First-principles data

| Compound | Space group | Case | Functional | Remark | Result | expt. |
|---|---|---|---|---|---|---|
| Al3NP2 | Imm2 | - | DFT-PBEsol | - | Hill shear modulus 57.46 GPa; E_Hill 146.7 GPa; ν_VRH 0.277; estimated Vickers hardness (empirical correlation) 8.677 GPa; longitudinal sound speed in the polycrystalline material 8.395 km s⁻¹ | - |
| Pb2CdS2Se | P-3m1 | - | DFT-PBEsol | - | elastic-constant Debye temperature TD 207.8 K | - |
| V3Ta2TiC6 | P4mm | - | DFT-PBEsol | - | elastic tensor component C33 654.1 GPa; elastic tensor component C44 185.2 GPa; ν_VRH 0.217; longitudinal sound speed in the polycrystalline material 8.222 km s⁻¹; polycrystalline shear wave velocity 4.943 km s⁻¹; elastic-constant Debye temperature TD 761.1 K | - |
| CaAl3Ge | Cm | - | DFT-HSE06 | - | calculated band gap 0.00 eV | - |
| AgNi2Ga | P4/mmm | - | HISS | - | density of states within about 0.2 eV of the Fermi energy 0.201 states/eV per atom | - |
| ScLaInSn | F-43m | - | DFT (LDA) | - | calculated band gap 0.00 eV | - |
| Ti2SSe3 | P-3m1 | - | DFT-r2SCAN | - | calculated band gap 0.00 eV | - |
| r-boron nitride | R3m | uniaxial strain ε = -1% along [11-20] | r²SCAN+rVV10 | doubtful: two programs disagree under rev-vdW-DF2 | phonon thermal conductivity along the c-axis at 300 K 8.837 W/(m·K) | unstrained BN (hexagonal, P63/mmc): thermal conductivity 1.7 W/(m K) (polycrystal, along c, 298 K, pyrolytic BN, textured) |
| AgSi2P3 | Imm2 | - | DFT-r2SCAN | - | average volume per atom 19.4 A^3/atom | - |
| RhB | I41md | - | DFT-PBEsol | - | density of states within about 0.2 eV of the Fermi energy 0.343 states/eV per atom; average band velocity magnitude at EF 3.161 10⁵ m/s; isotropically averaged Drude plasma energy 3.547 eV; ab-plane unscreened plasma frequency 3.305 eV; c-axis Drude plasma frequency 3.988 eV; ρ0λ averaged over transport directions 18.37 10⁻¹⁶ Ω m² | - |
| Ga3In2As4Sb | Imm2 | - | DFT-HSE06 | - | average volume per atom 26.3 A^3/atom | - |
| Au2HgSiS2Se2 | C2 | - | DFT-HSE06 | - | softest optical mode frequency at q = 0 (negative if unstable) 29.81 cm^-1 | - |
| K2Na2HgAs2 | R-3m | - | DFT-PBEsol | - | directionally averaged hole effective mass (harmonic mean) 1.083 m_0; Hill shear modulus 6.79 GPa; E_Hill 18.12 GPa; elastic tensor component C11 30.51 GPa; elastic tensor component C12 9.48 GPa | - |
| Ta2WO8 | Cm | - | DFT-HSE06 | - | softest optical mode frequency at q = 0 (negative if unstable) -213.8 cm^-1 | - |
| Cu3AuInSn | P3m1 | - | SevenNet-l3i5 (machine-learned potential) | - | softest optical mode frequency at q = 0 (negative if unstable) 10.83 cm^-1 | - |
| Ca3Zn2P4 | C2/m | - | DFT-r2SCAN | - | E_form -1.02 eV/atom | - |
| Po3Se2S4 | P1 | - | rVV10 | - | bulk elastic modulus 32 GPa | - |
| TiRuRhIn | F-43m | - | PET-MAD-S 1.6 (machine-learned potential) | - | average volume per atom 15.4 A^3/atom | - |
| Mg2AgAlS4 | I-42m | - | DFT-r2SCAN | - | E_form -1.31 eV/atom | - |
| Ag2Sb | Fm-3m | - | SevenNet-l3i5 (machine-learned potential) | - | softest optical mode frequency at q = 0 (negative if unstable) 67.35 cm^-1 | - |
| BaCaTe2 | R3m | - | B3LYP | - | calculated band gap 2.78 eV | - |
| LaAuGa6 | P4/mmm | - | PET-OMAD-S (machine-learned potential) | - | E_form -0.38 eV/atom | - |
| stannite Cu2ZnSiTe4 | I-42m | +1.5% uniaxial strain along [110] | B3LYP | - | calculated band gap 1.18 eV | unstrained Cu2ZnSiTe4 (stannite, I-42m): band gap 1.47 eV (300 K, direct) |
| V3C2Si | P63/mmc | in the unit cell of Ti3C2Si | DFT-HSE06 | - | density of states within about 0.4 eV of the Fermi energy 0.599 states/eV per atom | - |
| FeAu5 | Cmmm | - | DFT-HSE06 | - | calculated band gap 0.00 eV | - |
| SrPbSn2O6 | R3 | uniaxial strain ε = -0.8% along [0001] | SevenNet-0 (machine-learned potential) | - | average volume per atom 15.5 A^3/atom | - |
| V2AlC (vanadium aluminum carbide) | R3m | - | DFT-r2SCAN | - | basal-plane resistivity due to electron-phonon scattering at 300 K 14.23 μΩ cm; phonon-limited resistivity along the c axis at 300 K 68.61 μΩ cm; electron-phonon coupling parameter 0.407; conduction-electron mean free path at 300 K 6.661 nm | V2AlC (211 MAX phase, P63/mmc): resistivity 25 μΩ cm (300 K); V2AlC (MAX phase): resistivity 25 μΩ cm (300 K, residual resistivity ratio 7.1) |
| CdGa4As4S | R3m | - | rVV10 | - | calculated Eg^dir 0.200 eV | - |
| InGa2PAs2 | Cm | - | HSE12 | - | calculated band gap 1.48 eV | - |
| Mg3BN3 (magnesium boron nitride) | P4/mmm | +1.6% isotropic strain within the (001) plane | mBJ | - | calculated Eg^dir 1.241 eV | - |
| TiMoC | R-3m | - | SevenNet-0 (machine-learned potential) | without LO-TO splitting | highest optical phonon frequency at Γ 547 cm^-1 | - |
| CdZn3SeTe3 | R3m | P = 2 GPa | DFT-PBEsol | doubtful | mean clamped-ion dielectric constant 8.676; long-wavelength index of refraction (isotropic average) 2.946 | - |